First-principles data

Compound, System, Theory, Remark, Highest harmonic wavenumber of H [cm-1], Bader charge of H [e]
an O vacancy holding one H in amorphous Sn-Zn oxide (Sn:Zn = 1:1), "charge +1, with H bonded to Sn at 1.72 Å, and 2.46 Å from the nearest O", r²SCAN, a learned potential made the glass; this method's wavenumbers just missed their lab check, 1833, -0.32
interstitial H in amorphous Al-Sn-Zn oxide (Al:Sn:Zn = 1:2:4), "charge -1, with H bonded to Sn at 1.71 Å, and 2.46 Å from the nearest O", r²SCAN, a learned potential made the glass; this method's wavenumbers just missed their lab check, 1837, -0.33
H interstitial in amorphous In-W-Zn-O (In:W:Zn = 3:1:2), "charge -1, with H bonded to In at 1.78 Å, Zn at 2.08 Å, and 2.61 Å from the nearest O", r²SCAN, a learned potential made the glass; this method's wavenumbers just missed their lab check, 1581, -0.42